| Compound | Symmetry | System | Functional | Remark | Result |
|---|---|---|---|---|---|
| 4H-silicon carbide | - | Ru substituting for C, 4H polytype, quasi-cubic (k) C site, neutral, 1e20 defects/cm³ | HSE06 (partly with r2SCAN force constants) + T-matrix and Boltzmann transport | the same calculation in r2SCAN missed its lab check; from a small supercell, whose images affect the defect strongly; rough, as it relaxed to another structure than r2SCAN's; that move may be an artifact of one k-point | lattice thermal conductivity perpendicular to the c axis at room temperature 147 W/mK; lattice contribution to the thermal conductivity in the c direction at room temperature 131 W/mK |
| zinc-blende BP | F-43m | Ge on P's site, charge -1, no free-carrier scattering, 1e20 defects/cm³ | PBEsol (partly with r2SCAN force constants) + T-matrix and Boltzmann transport | the same calculation in r2SCAN missed its lab check on dopants that give free carriers | phonon thermal conductivity at room temperature with the defect's mass mismatch but unchanged force constants 214 W/mK; lattice thermal conductivity κ$_L$ at room temperature including only the force-constant perturbation of the defect 428 W/mK |
| zinc-blende GaP | F-43m | N on P's site, neutral, 1e20 defects/cm³ | r2SCAN + T-matrix and Boltzmann transport | this method missed its lab check | LTC at room temperature with a 20 nm boundary MFP 7.11 W/mK; LTC at room temperature with a 100 nm boundary MFP 18.1 W/mK; LTC at room temperature with a 1000 nm boundary MFP 44.6 W/mK |
| MgO | Fm-3m | C on Mg's site, charge +2, C relaxed off the site, no free-carrier scattering, 1e20 defects/cm³ | PBEsol (partly with r2SCAN force constants) + T-matrix and Boltzmann transport | the same calculation in r2SCAN missed its lab check on dopants that give free carriers; the defect's scattering is probably a little low | lattice thermal conductivity κ$_L$ at room temperature including only the force-constant perturbation of the defect 34.9 W/mK |
| aluminum nitride | - | Fe at an interstitial site, charge +1, 3 unpaired electrons, no free-carrier scattering, averaged over directions | HSE06 (partly with r2SCAN force constants) + T-matrix and Boltzmann transport | the same calculation in r2SCAN missed its lab check on dopants that give free carriers; the defect's scattering is probably a little low; leaves out scattering by the defect's spin or reorientation | lattice thermal conductivity at room temperature for a defect concentration of 1 × 10¹⁷ cm⁻³ 339 W/mK; lattice thermal conductivity (LTC) with 1 × 10^18 defects/cm^3 at room temperature 332 W/mK; phononic thermal conductivity at room temperature with 1 × 10¹⁹ defects per cubic centimetre 282 W/mK; κ$_L$ at room temperature with 1 × 10²⁰ defects/cm³ 151 W/mK; k$_L$ (300 K, defect conc. 1e21 cm⁻³) 51.8 W/mK |
| zincblende boron arsenide | - | Sb substituting for As, neutral, 1e20 defects/cm³ | PBEsol (partly with r2SCAN force constants) + T-matrix and Boltzmann transport | the same calculation in r2SCAN missed its lab check | LTC at room temperature with a 20 nm boundary MFP 20.4 W/mK; LTC at room temperature with a 100 nm boundary MFP 62.4 W/mK; LTC at room temperature with a 1000 nm boundary MFP 139 W/mK |
| boron nitride | F$\bar{4}$3m | P substituting for B, charge +2, no free-carrier scattering, 1e20 defects/cm³ | r2SCAN + T-matrix and Boltzmann transport | this method missed its lab check on dopants that give free carriers; the defect's scattering is probably a little low | LTC at room temperature with a 20 nm boundary MFP 57.7 W/mK; LTC at room temperature with a 100 nm boundary MFP 149 W/mK; LTC at room temperature with a 1000 nm boundary MFP 303 W/mK |
| β-silicon nitride | P6$_3$/m | P substituting for Si, charge -1, P relaxed off the site, like an interstitial beside a vacancy, no free-carrier scattering, 1e20 defects/cm³, averaged over directions | HSE06 (partly with r2SCAN force constants) + T-matrix and Boltzmann transport | the same calculation in r2SCAN missed its lab check on dopants that give free carriers; the defect's scattering is probably a little low; this method makes the pure crystal's conductivity far too high | lattice thermal conductivity κ$_L$ at room temperature including only the force-constant perturbation of the defect 114 W/mK |